{"formula": "CuZn2", "sg": "Cmcm", "xc": "r2SCAN", "ρλ product along the least favorable axis [×10⁻¹⁶ Ω m²]": 8.62}
{"formula": "La2Ag3Au4", "sg": "No. 69", "xc": "r2SCAN", "ρλ product along the least favorable axis [×10⁻¹⁶ Ω m²]": 18.0}
{"formula": "La4Rh2Pd", "sg": "I-42d", "xc": "r2SCAN", "ρλ product along the least favorable axis [×10⁻¹⁶ Ω m²]": 99.1}
{"formula": "TlPbGeTe3", "sg": "P21/m", "xc": "r2SCAN+rVV10", "ρλ product along the least favorable axis [×10⁻¹⁶ Ω m²]": 358}
{"formula": "V4CoPt5", "sg": "No. 47", "xc": "r2SCAN", "ρλ product along the least favorable axis [×10⁻¹⁶ Ω m²]": 27.9}
{"formula": "Sc4Mg3Ag", "sg": "P4/mmm", "xc": "r2SCAN", "ρλ product along the least favorable axis [×10⁻¹⁶ Ω m²]": 19.1}
{"formula": "LaAlBi2", "sg": "P6/mmm", "xc": "r2SCAN+rVV10", "ρλ product along the least favorable axis [×10⁻¹⁶ Ω m²]": 74.3}
{"formula": "W2Ga5", "sg": "No. 127", "xc": "r2SCAN", "ρλ product along the least favorable axis [×10⁻¹⁶ Ω m²]": 21.2}
{"formula": "Pd6CuSn", "sg": "No. 123", "xc": "r2SCAN", "ρλ product along the least favorable axis [×10⁻¹⁶ Ω m²]": 10.5}
{"formula": "In3Sn3Se8", "sg": "No. 166", "xc": "r2SCAN+rVV10", "ρλ product along the least favorable axis [×10⁻¹⁶ Ω m²]": 43.0}
{"formula": "Y2Cu12Al5", "sg": "No. 166", "xc": "r2SCAN", "ρλ product along the least favorable axis [×10⁻¹⁶ Ω m²]": 16.1}
{"formula": "Sr2Rh3AgSn4", "sg": "No. 115", "xc": "r2SCAN", "ρλ product along the least favorable axis [×10⁻¹⁶ Ω m²]": 35.2}
{"formula": "TiNi5Sb", "sg": "P4/mmm", "xc": "r2SCAN", "ρλ product along the least favorable axis [×10⁻¹⁶ Ω m²]": 33.0}
{"formula": "MgPt6Al8", "sg": "No. 148", "xc": "r2SCAN", "ρλ product along the least favorable axis [×10⁻¹⁶ Ω m²]": 22.5}
{"formula": "Mg2Ga", "sg": "No. 62", "xc": "r2SCAN", "ρλ product along the least favorable axis [×10⁻¹⁶ Ω m²]": 28.5}
{"formula": "CaNiO3", "sg": "I4/mcm", "xc": "r2SCAN+U", "ρλ product along the least favorable axis [×10⁻¹⁶ Ω m²]": 23.8, "transport spin polarization Pt [%]": 100}
{"formula": "Sr2Ni3CuSi2", "sg": "No. 156", "xc": "r2SCAN", "ρλ product along the least favorable axis [×10⁻¹⁶ Ω m²]": 366}
{"formula": "FeNiRhIr", "sg": "No. 25", "xc": "r2SCAN", "ρλ product along the least favorable axis [×10⁻¹⁶ Ω m²]": 12.7}
{"formula": "Pt4B", "sg": "No. 166", "xc": "r2SCAN", "ρλ product along the least favorable axis [×10⁻¹⁶ Ω m²]": 15.0}
{"formula": "Cr2Pd9Cu", "sg": "No. 123", "xc": "r2SCAN", "ρλ product along the least favorable axis [×10⁻¹⁶ Ω m²]": 13.7}
{"formula": "TmAu3Al7", "sg": "No. 167", "xc": "r2SCAN", "ρλ product along the least favorable axis [×10⁻¹⁶ Ω m²]": 64.2}
{"formula": "BaAu6Ge3", "sg": "No. 146", "xc": "r2SCAN", "ρλ product along the least favorable axis [×10⁻¹⁶ Ω m²]": 21.5}
{"formula": "PuOsB4", "sg": "No. 65", "xc": "r2SCAN", "ρλ product along the least favorable axis [×10⁻¹⁶ Ω m²]": 96.4}
{"formula": "La6GaAl2", "sg": "No. 71", "xc": "r2SCAN", "ρλ product along the least favorable axis [×10⁻¹⁶ Ω m²]": 40.7}
{"formula": "La2Pd9Al", "sg": "No. 65", "xc": "r2SCAN", "ρλ product along the least favorable axis [×10⁻¹⁶ Ω m²]": 27.0}
{"formula": "Sc2MoInC", "sg": "No. 123", "xc": "r2SCAN", "ρλ product along the least favorable axis [×10⁻¹⁶ Ω m²]": 31.9}
{"formula": "Ba4PdPtCl2", "sg": "No. 10", "xc": "r2SCAN+rVV10", "ρλ product along the least favorable axis [×10⁻¹⁶ Ω m²]": 90.2}
{"formula": "La4Rh3Pd", "sg": "No. 25", "xc": "r2SCAN", "ρλ product along the least favorable axis [×10⁻¹⁶ Ω m²]": 22.5}
{"formula": "BaPd2As2", "sg": "No. 129", "xc": "r2SCAN", "ρλ product along the least favorable axis [×10⁻¹⁶ Ω m²]": 126}
{"formula": "Sc11Ir4Ga9", "sg": "No. 65", "xc": "r2SCAN", "ρλ product along the least favorable axis [×10⁻¹⁶ Ω m²]": 48.9}
{"formula": "La6MgGe2", "sg": "Immm", "xc": "r2SCAN", "ρλ product along the least favorable axis [×10⁻¹⁶ Ω m²]": 55.6, "transport spin polarization Pt [%]": 9}
{"formula": "Sr2LaAg", "sg": "No. 99", "xc": "r2SCAN", "ρλ product along the least favorable axis [×10⁻¹⁶ Ω m²]": 86.1, "transport spin polarization Pt [%]": -8}